Computed values

r²SCAN predicts that B2 CoFe [#221] has a Fe-projected mean phonon frequency of 237 cm^-1 and a Co-projected mean phonon frequency of 232 cm^-1.